Computed values

Compound & Symmetry & Case & Theory & Remark & Result \\
\hline
Sc$_4$PdGa$_3$ & Pmm2 & - & r²SCAN & - & average DOS within approximately ±0.4 eV of the Fermi level 0.693 states/eV per atom \\
Y8CSe3S4 & R-3m & - & MS-B86bl & - & average DOS within approximately ±0.4 eV of the Fermi level 0.338 states/eV per atom \\
BaAu$_2$AlSn & Cmme & - & GGA-PBEsol & - & average DOS within approximately ±0.4 eV of the Fermi level 0.487 states/eV per atom \\
K$_2$IrF$_6$ & P$\bar{3}$m1 & substitutional Cs on the K site, on 1 of 6 sublattice sites & GGA-PBEsol & - & average DOS within approximately ±0.4 eV of the Fermi level 0.569 states/eV per atom; near-E$_F$ spin polarization -59.13 %; total magnetic moment per cell 3 μ_B; largest on-site spin moment 0.549 μ_B \\
SrPdZnGa & R3m & neutral Pd vacancy, 32-atom cell & r2SCAN+SOC & - & average DOS within approximately ±0.4 eV of the Fermi level 0.457 states/eV per atom \\
MgTiPd14 & P4/mmm & neutral Mg-on-Pd antisite (site 2 of 5), 32-atom cell & DFT-LDA & doubtful: the average over energy may be far from the value at the Fermi level itself, and can even change the other way & average DOS within approximately ±0.4 eV of the Fermi level 1.007 states/eV per atom \\
hexagonal close-packed Al & - & Ge on a lattice site, Ge doping level: 3.12% & MS-B86bl & - & average DOS within approximately ±0.4 eV of the Fermi level 0.404 states/eV per atom \\
TaNbW4Mo10 & P4/mmm & - & TM & - & average DOS within approximately ±0.4 eV of the Fermi level 0.488 states/eV per atom; NbW$_2$Mo$_5$–TaW$_2$Mo$_5$ mixing energy (I4/mmm endmembers as reference) -0.175 meV per atom \\